DFT-PBE run on tetragonal Sr2TiRuO6 in P4/mmm, no. 123 (remark: doubtful) finished: density of states within about 0.4 eV of the Fermi level = 0.351 states/eV per atom
optB86b-vdW run on monoclinic PdCo4 in C2/m, no. 12 (remark: doubtful: it includes the strain energy of another functional's geometry) finished: formation energy = 0.07 eV/atom